| Crystal | System | Method | Remark | Result |
|---|---|---|---|---|
| shorted BaTiO3-based FeCAP (P4mm phase, (001) orientation) with Al(001) electrodes | 16 cation planes thick, ending in TiO2 below and BaO above, fcc Al strained to fit the film, abrupt single-domain model, polarized away from the top interface | TASK on r²SCAN+rVV10 geometries | not checked against measurements; an electrode reconstructed; carriers spilled into the film in r2SCAN+rVV10, so barriers and fields reflect a pinned band edge, not the interface | through-thickness electric field in the film (positive along P, negative against it) 0.9 MV/cm |
| parallel-plate capacitor of wurtzite-type Al0.67Sc0.33N(0001) with both Al(111) plates grounded | 8 cation planes thick, ordered alloy with zigzag chains of the rarer cation, fcc Al strained to fit the film, abrupt single-domain model, with 1 N added for each outermost cation at its top interface, polarized away from the top interface | TASK on r²SCAN+rVV10 geometries | not checked against measurements; an electrode reconstructed | through-thickness electric field in the film (positive along P, negative against it) -3.5 MV/cm |
| a shorted capacitor of polar (Pca21) Hf0.5Zr0.5O2 (001) between Mo(110) electrodes | 8 cation planes thick, ordered alloy, at +1% biaxial strain, bcc Mo strained to fit the film, abrupt single-domain model, polarization counted from cubic fluorite | RPBE on r²SCAN+rVV10 geometries | not checked against measurements | through-thickness electric field in the film (positive along P, negative against it) -2.0 MV/cm |
| FE PbTiO3 (tetragonal, P4mm, (001) orientation) between the Ni-terminated faces of two NiAl(001) electrodes shorted together | 17 cation layers, PbO-terminated, CsCl-type NiAl strained to match the film, abrupt interfaces, single domain | r²SCAN+rVV10 | not checked against measurements | through-thickness electric field in the film (positive along P, negative against it) -2.0 MV/cm |
| ferroelectric Pca2_1 HfO2(001) film sandwiched between B-terminated TiB2(0001) electrodes under short-circuit conditions | monodomain ferroelectric 8 cation layers thick, AlB2-phase TiB2 strained to be commensurate with it, sharp interfaces, zero of polarization at cubic fluorite | r²SCAN+rVV10 | not checked against measurements | through-thickness electric field in the film (positive along P, negative against it) 2.9 MV/cm |
| a shorted capacitor of wurtzite Al0.67Sc0.33N (0001) on Pt(111) and under Ti-ended TiN(111) | 8 cation planes thick, ordered alloy with zigzag chains of the rarer cation, fcc Pt and rock-salt TiN strained to fit the film, abrupt single-domain model, polarized toward the top interface | RPBE on r²SCAN+rVV10 geometries | not checked against measurements; the top electrode is strained by up to 5.6% | through-thickness electric field in the film (positive along P, negative against it) -0.7 MV/cm |
| parallel-plate capacitor of wurtzite-type Al0.67Sc0.33N(0001) with both Pt(111) plates grounded | 8 cation planes thick, ordered alloy with zigzag chains of the rarer cation, fcc Pt strained to fit the film, abrupt single-domain model, with Al in place of all the outermost cations at its top interface, polarized toward the top interface | LDA on r²SCAN+rVV10 geometries | not checked against measurements | through-thickness electric field in the film (positive along P, negative against it) 0.8 MV/cm |
| parallel-plate capacitor of wurtzite-type ZnO(0001) with both Au(111) plates grounded | 8-cation-layer film, fcc Au electrodes strained to the film's lattice, monodomain, sharp interfaces | self-consistent HSE06 on r²SCAN+rVV10 geometries | not checked against measurements; an electrode reconstructed; carriers spilled into the film in r2SCAN+rVV10, so barriers and fields reflect a pinned band edge, not the interface; a hybrid is unreliable in the metal | through-thickness electric field in the film (positive along P, negative against it) -3.9 MV/cm |
| zero-bias junction of w-Al0.67Sc0.33N(0001) with Ti-terminated TiN(111) on both sides | 8 cation planes thick, ordered alloy with zigzag chains of the rarer cation, rock-salt TiN strained to fit the film, abrupt single-domain model, with 1 N added for each outermost cation at its top interface, polarized away from the top interface | LDA on r²SCAN+rVV10 geometries | not checked against measurements; the electrode is strained by up to 5.6%; an electrode reconstructed | through-thickness electric field in the film (positive along P, negative against it) -2.8 MV/cm |
| wurtzite-type AlN(0001) layer contacted on both sides by grounded NiAl(110) electrodes | thickness = 8 cation planes, misfit strain applied to the CsCl-type NiAl electrodes, abrupt interfaces and a single domain assumed | RPBE on r²SCAN+rVV10 geometries | not checked against measurements; the electrode is strained by up to 6.0% | through-thickness electric field in the film (positive along P, negative against it) 2.6 MV/cm |
| zero-bias junction of w-AlN(0001) with Si-terminated NiSi2(111) on both sides | 8 cation monolayers, fluorite-structured NiSi2 epitaxially strained to the film, atomically sharp interfaces, single domain | LDA on r²SCAN+rVV10 geometries | not checked against measurements; the electrode is strained by up to 5.8%; an electrode reconstructed | through-thickness electric field in the film (positive along P, negative against it) 5.0 MV/cm |
| short-circuited Ru(0001)/Hf0.5Zr0.5O2(111)/Ru(0001) capacitor with a polar Pca2_1 film | 6 cation planes thick, ordered alloy, hcp Ru strained to fit the film, abrupt single-domain model, polarization counted from cubic fluorite, with Nb in place of all the outermost cations and 1/2 O added for each outermost cation at its top interface, polarized away from the top interface | TASK on r²SCAN+rVV10 geometries | not checked against measurements | through-thickness electric field in the film (positive along P, negative against it) 5.2 MV/cm |
| short-circuited metal-ferroelectric-metal capacitor of P4mm PbTiO3(001) with RuO2-terminated SrRuO3(001) as the metal | 17 cation planes thick, ending in PbO, cubic perovskite SrRuO3 strained to fit the film, abrupt single-domain model, with Sr in place of all the outermost cations at its top interface, polarized away from the top interface | RPBE on r²SCAN+rVV10 geometries | not checked against measurements; sensitive to spin; a band edge is near the Fermi level in r2SCAN+rVV10, so carriers may spill into the film | through-thickness electric field in the film (positive along P, negative against it) -4.2 MV/cm |
| zero-bias junction of w-AlN(0001) with Ti-terminated TiN(111) on both sides | single-domain slab with 10 cation planes, TiN in the NaCl structure strained to fit it, atomically abrupt interfaces | RPBE on r²SCAN+rVV10 geometries | not checked against measurements; sensitive to spin | through-thickness electric field in the film (positive along P, negative against it) 1.6 MV/cm |
| shorted BaTiO3-based FeCAP (P4mm phase, (001) orientation) with Pd(001) electrodes | 16 cation planes thick, ending in TiO2 below and BaO above, fcc Pd strained to fit the film, abrupt single-domain model, polarized toward the top interface | PBEsol on r²SCAN+rVV10 geometries | not checked against measurements | through-thickness electric field in the film (positive along P, negative against it) 0.6 MV/cm |
| shorted BaTiO3-based FeCAP (P4mm phase, (001) orientation) with Au(001) electrodes | 16 cation planes thick, ending in TiO2 below and BaO above, fcc Au strained to fit the film, abrupt single-domain model, polarized toward the top interface | RPBE on r²SCAN+rVV10 geometries | not checked against measurements; sensitive to the k-mesh; a band edge is near the Fermi level in r2SCAN+rVV10, so carriers may spill into the film | through-thickness electric field in the film (positive along P, negative against it) 0.4 MV/cm |
| short-circuited Al(111)/ZrO2(001)/Al(111) capacitor with a polar Pca2_1 film | sharp-interface monodomain model, 8 cation planes, fcc Al strained to the film's in-plane cell, cubic fluorite reference for P | RPBE on r²SCAN+rVV10 geometries | not checked against measurements; the electrode is strained by up to 6.5% | through-thickness electric field in the film (positive along P, negative against it) 0.4 MV/cm |
| ferroelectric Pca2_1 ZrO2(001) film sandwiched between Zr-terminated ZrN(111) electrodes under short-circuit conditions | 8 cation layers, rock-salt ZrN strained to match the film, abrupt interfaces, single domain, polarization referenced to cubic fluorite | RPBE on r²SCAN+rVV10 geometries | not checked against measurements; the electrode is strained by up to 6.2%; a band edge is near the Fermi level in r2SCAN+rVV10, so carriers may spill into the film | through-thickness electric field in the film (positive along P, negative against it) -1.8 MV/cm |
| ferroelectric Pca2_1 HfO2(001) film sandwiched between O-terminated RuO2(100) electrodes under short-circuit conditions | 8 cation planes thick, rutile RuO2 strained to fit the film, abrupt single-domain model, polarization counted from cubic fluorite | PBEsol on r²SCAN+rVV10 geometries | not checked against measurements; an electrode reconstructed; sensitive to spin | through-thickness electric field in the film (positive along P, negative against it) -8.8 MV/cm |
| wurtzite-structured Al0.67Sc0.33N(0001) thin film with tungsten-terminated WN(0001) top and bottom electrodes shorted together | single-domain ordered alloy film of 8 cation planes, less abundant cation in zigzag chains, atomically sharp contacts to NiAs-type WN strained to the film | PBEsol on r²SCAN+rVV10 geometries | not checked against measurements | through-thickness electric field in the film (positive along P, negative against it) 4.8 MV/cm |
| a shorted capacitor of wurtzite AlN (0001) between O-ended IrO2(101) electrodes | 8 cation planes thick, rutile IrO2 strained to fit the film, single domain | RPBE on r²SCAN+rVV10 geometries | not checked against measurements; an electrode reconstructed; an interface reacted | through-thickness electric field in the film (positive along P, negative against it) -2.0 MV/cm |
| parallel-plate capacitor of wurtzite-type Al0.67Sc0.33N(0001) with both Rh(110) plates grounded | MFM stack with abrupt interfaces, single-domain FE of 8 cation layers, lower-fraction cation in ordered zigzag chains, FCC rhodium strained to the FE lattice | TASK on r²SCAN+rVV10 geometries | not checked against measurements; the electrode is strained by up to 5.0% | through-thickness electric field in the film (positive along P, negative against it) -5.9 MV/cm |
| parallel-plate capacitor of wurtzite-type Al0.67Sc0.33N(0001) with both Mo(110) plates grounded | 8 cation planes thick, ordered alloy with zigzag chains of the rarer cation, bcc Mo strained to fit the film, abrupt single-domain model, with 1 N added for each outermost cation at its top interface, polarized toward the top interface | LDA on r²SCAN+rVV10 geometries | not checked against measurements | through-thickness electric field in the film (positive along P, negative against it) 5.0 MV/cm |
| ferroelectric Pca2_1 Hf0.5Zr0.5O2(111) film sandwiched between W-terminated WN(0001) electrodes under short-circuit conditions | single-domain ordered-alloy film of 6 cation layers, abrupt interfaces, NiAs-type WN coherently strained to the film, cubic fluorite as the polarization reference | r²SCAN+rVV10 | not checked against measurements | through-thickness electric field in the film (positive along P, negative against it) 4.3 MV/cm |
| short-circuited W(110)/Hf0.5Zr0.5O2(001)/W(110) capacitor with a polar Pca2_1 film | 8 cation planes thick, ordered alloy, bcc W strained to fit the film, abrupt single-domain model, polarization counted from cubic fluorite, with W in place of all the outermost cations and 1 O added for each outermost cation at its top interface, polarized away from the top interface | r²SCAN+rVV10 | not checked against measurements; the film became distorted at an interface | through-thickness electric field in the film (positive along P, negative against it) -1.5 MV/cm |
| FE PbTiO3 (tetragonal, P4mm, (001) orientation) between the Co-terminated faces of two CoAl(001) electrodes shorted together | 17 cation layers, TiO2-terminated, CsCl-type CoAl strained to match the film, abrupt interfaces, single domain | RPBE on r²SCAN+rVV10 geometries | not checked against measurements; carriers spilled into the film in r2SCAN+rVV10, so barriers and fields reflect a pinned band edge, not the interface | through-thickness electric field in the film (positive along P, negative against it) -3.2 MV/cm |
| ferroelectric Pca2_1 HfO2(001) film sandwiched between Mo-terminated MoN(0001) electrodes under short-circuit conditions | monodomain ferroelectric 8 cation layers thick, NiAs-phase MoN strained to be commensurate with it, sharp interfaces, zero of polarization at cubic fluorite | r²SCAN+rVV10 | not checked against measurements; the electrode is strained by up to 5.7% | through-thickness electric field in the film (positive along P, negative against it) 2.4 MV/cm |
| wurtzite-structured AlN(0001) thin film with boron-terminated ZrB2(0001) top and bottom electrodes shorted together | thickness = 8 cation planes, misfit strain applied to the AlB2-type ZrB2 electrodes, abrupt interfaces and a single domain assumed | PBEsol in Quantum ESPRESSO on r²SCAN+rVV10 geometries | not checked against measurements | through-thickness electric field in the film (positive along P, negative against it) 7.7 MV/cm |
| tetragonal P42/nmc HfO2 (100) film sandwiched between Mo(110) electrodes under short-circuit conditions | 8 cation planes thick, clamped to the polar phase's lattice, pseudocubic indices, fourfold axis in the plane along the polar phase's long axis, bcc Mo strained to fit the film, abrupt single-domain model | TASK on r²SCAN+rVV10 geometries | not checked against measurements | absolute value of the out-of-plane field Ez in the film 0.1 MV/cm |
| shorted PbTiO3-based FeCAP (P4mm phase, (001) orientation) with Ir(001) electrodes | 17 cation planes thick, ending in TiO2, fcc Ir strained to fit the film, abrupt single-domain model | r²SCAN+rVV10 | not checked against measurements; carriers spilled into the film in r2SCAN+rVV10, so barriers and fields reflect a pinned band edge, not the interface | through-thickness electric field in the film (positive along P, negative against it) -2.7 MV/cm |
| a shorted capacitor of wurtzite AlN (0001) between Mo(111) electrodes | 8 cation planes thick, bcc Mo strained to fit the film, abrupt single-domain model | r²SCAN+rVV10 | not checked against measurements; an electrode reconstructed | through-thickness electric field in the film (positive along P, negative against it) -0.2 MV/cm |
| a shorted capacitor of wurtzite AlN (0001) between Pt(111) electrodes | 6 cation planes thick, fcc Pt strained to fit the film, abrupt single-domain model | LDA on r²SCAN+rVV10 geometries | not checked against measurements; the film is so thin that its interfaces distort its middle; an electrode reconstructed | through-thickness electric field in the film (positive along P, negative against it) -0.2 MV/cm |